Task: estimate the HSE06 hybrid DFT result for the (010) surface of Cu2HgSiSSe3 [Cm] (4.0 Å film).
Answer: specific surface energy 0.32 J/m²

Task: estimate the DFT (PBEsol) result for the (100) CrB-type GaLa surface (8.9-Å-thick slab).
Answer: specific surface energy 1.08 J/m²

Task: estimate the DFT (PBEsol) result for the (100) SnCu₂Au₂ surface [P4/mbm] (3.5-Å-thick slab).
Answer: specific surface energy 1.14 J/m²

Task: estimate the DFT (PBEsol) result for the (100) ReLaK₂N₄ surface [I4̄] (15.2-Å-thick slab).
Answer: specific surface energy 0.24 J/m²

Task: estimate the DFT-LDA result for the (110) Ti₂Zr₃Mg surface [P4/mmm] (4.3-Å-thick slab) (remark: doubtful: it includes the strain energy of another functional's geometry).
Answer: specific surface energy 1.67 J/m²

Task: estimate the HSE06 hybrid DFT result for the (010) Al₃Cu₂NiHf₂Sc surface [Amm2] (5.6-Å-thick slab) (remark: doubtful: it includes the strain energy of another functional's geometry).
Answer: specific surface energy 2.24 J/m²

Q: What does r2SCAN+SOC give for the (001) surface of Ti2Ga [Cmcm] (11.3 Å film) (remark: doubtful: it includes the strain energy of another functional's geometry)?
A: The specific surface energy is 1.97 J/m².

Task: estimate the TM result for the (100) Ga₂Zn₃Ag₂ surface [C2/m] (17.3-Å-thick slab) (remark: doubtful: it includes the strain energy of another functional's geometry).
Answer: specific surface energy 1.25 J/m²

Q: What does SCAN+rVV10 give for the (0001) FeNi₃ surface [P6₃/mmc] (4.0-Å-thick slab) (remark: doubtful: it includes the strain energy of another functional's geometry)?
A: The specific surface energy is 2.43 J/m².

Q: What does r2SCAN+D3(BJ) give for the (100) Ga₂Pd₆Sc surface [C2/m] (7.6-Å-thick slab)?
A: The specific surface energy is 1.86 J/m².

Q: What does r2SCAN meta-GGA give for the (112̄0) CoHfYAs₂ surface [P6₃mc] (8.0-Å-thick slab)?
A: The specific surface energy is 1.73 J/m².

Task: estimate the SCAN+rVV10 result for the (100) CrB-type vanadium monoboride surface [Cmcm] (9.0-Å-thick slab) (remark: doubtful: it includes the strain energy of another functional's geometry).
Answer: specific surface energy 4.90 J/m²

Task: estimate the HSE06 hybrid DFT result for the (010) BeGeN₂ surface [Pna2₁] (11.8-Å-thick slab).
Answer: specific surface energy 2.10 J/m²

Task: estimate the HSEsol result for the (110) ordered Zr₀.₅Ti₀.₅Pd surface [P4/mmm] (6.5-Å-thick slab) (remark: doubtful: it includes the strain energy of another functional's geometry).
Answer: specific surface energy 1.73 J/m²

Task: estimate the DFT (PBEsol) result for the (110) Cu₂YLa surface [Fm3̄m] (12.4-Å-thick slab).
Answer: specific surface energy 1.00 J/m²

Q: What does HSE06 hybrid DFT give for the (010) Al₄La₃Ge₂ surface [C2/m] (8.6-Å-thick slab) (remark: doubtful: it includes the strain energy of another functional's geometry)?
A: The specific surface energy is 1.20 J/m².

Task: estimate the EAM (force field) result for the (101̄0) CuAu₂ surface [P6̄2m] (6.5-Å-thick slab).
Answer: specific surface energy 1.32 J/m²

Task: estimate the SevenNet-0 (machine-learned potential) result for the (100) Cr₂Sc₂CSi₂ surface [C2/m] (12.7-Å-thick slab).
Answer: specific surface energy 2.26 J/m²

Q: What does r2SCAN meta-GGA give for the (110) surface of IrRh2Ni2Al5 [P4/mmm] (6.2 Å film)?
A: The specific surface energy is 1.89 J/m².

Task: estimate the r2SCAN meta-GGA result for the (100) surface of Rh5Ge2Si [Pbam] (13.4 Å film).
Answer: specific surface energy 1.69 J/m²

Task: estimate the HSE06 hybrid DFT result for the (110) CuWTa₂ surface [P4/mmm] (11.5-Å-thick slab) (remark: doubtful: it includes the strain energy of another functional's geometry).
Answer: specific surface energy 2.66 J/m²

Task: estimate the MACE-MPA-0 (machine-learned potential) result for the (101) Fe₄TaHf₅ surface [P4/mmm] (9.2-Å-thick slab).
Answer: specific surface energy 2.36 J/m²

Q: What does r2SCAN meta-GGA give for the (110) AlNiRuMn surface [F4̄3m] (8.2-Å-thick slab)?
A: The specific surface energy is 2.26 J/m².

Q: What does HISS give for the (001) Ni₂Zr₃Sc₂ surface [C2/m] (15.0-Å-thick slab) (remark: doubtful: it includes the strain energy of another functional's geometry)?
A: The specific surface energy is 1.85 J/m².

Task: estimate the r2SCAN meta-GGA result for the (100) surface of Pt4Ni3Ga [I4/mmm] (7.7 Å film) (remark: doubtful).
Answer: specific surface energy 2.06 J/m²

Task: estimate the DFT (PBEsol) result for the (100) surface of Sc5Bi [Cmmm] (8.9 Å film).
Answer: specific surface energy 1.13 J/m²

Task: estimate the PBEsol+D4 result for the (100) UPS surface [P4/nmm] (3.7-Å-thick slab) (remark: doubtful: it includes the strain energy of another functional's geometry).
Answer: specific surface energy 1.53 J/m²

Q: What does r2SCAN+rVV10 give for the (112̄0) CoVSi surface [R3̄m] (5.6-Å-thick slab) (remark: doubtful: it includes the strain energy of another functional's geometry)?
A: The specific surface energy is 2.25 J/m².

Task: estimate the BEEF-vdW result for the (110) surface of TiTaMn [I4mm] (10.7 Å film) (remark: doubtful: it includes the strain energy of another functional's geometry).
Answer: specific surface energy 2.42 J/m²

Q: What does vdW-DF-C09 give for the (001) potassium hexabromoosmate surface [C2/m] (5.9-Å-thick slab) (remark: doubtful: it includes the strain energy of another functional's geometry)?
A: The specific surface energy is 0.20 J/m².

Q: What does HISS give for the (112̄0) AgSrP surface [P6₃/mmc] (8.7-Å-thick slab) (remark: doubtful: it includes the strain energy of another functional's geometry)?
A: The specific surface energy is 0.92 J/m².

Task: estimate the optB88-vdW result for the (110) CuRuMo₂ surface [P4mm] (4.5-Å-thick slab) (remark: doubtful: it includes the strain energy of another functional's geometry).
Answer: specific surface energy 2.13 J/m²